According to r2SCAN, the (111) facet of intermetallic Pd2AuBi (space group Fm-3m) (terminated by a half-occupied layer of Bi, with Pd beneath) has a surface energy γ of 0.94 J/m².